First-principles data

Ga₃Ca₂Ge(111) surface (#25)
functional: r²SCAN
surface formation energy: 0.83 J m-2

A15 OsMo₃(321) surface (#223)
functional: r²SCAN
surface formation energy: 3.20 J m-2

Bi₂Tl₃K₃(010) surface (#63)
functional: r²SCAN
surface formation energy: 0.16 J m-2

Sn₂BeMgP₄(213) surface (#82)
functional: r2SCAN+rVV10
remark: may be polar
surface formation energy: 1.07 J m-2

tin hexaselenohypodiphosphate(010) surface (#14)
functional: r2SCAN+rVV10
surface formation energy: 0.26 J m-2

Sr2Au6Ge3 (R-3c), (01-12) surface
functional: r²SCAN
surface formation energy: 0.50 J m-2

ThK₅F₉(110) surface (#36)
functional: r2SCAN+rVV10
surface formation energy: 0.47 J m-2

IrMnCl₆(001) surface (#5)
functional: r²SCAN
surface formation energy: 0.03 J m-2

Zn₃MgSr₃(001) surface (#63)
functional: r²SCAN
surface formation energy: 0.53 J m-2

Mg₂Ge₂As₃P(210) surface (#5)
functional: r2SCAN+rVV10
surface formation energy: 0.85 J m-2

Cu₃Ti₂(100) surface (#129)
functional: r2SCAN+rVV10
surface formation energy: 2.52 J m-2

antifluorite dicalcium silicide(110) surface
functional: r²SCAN
surface formation energy: 0.73 J m-2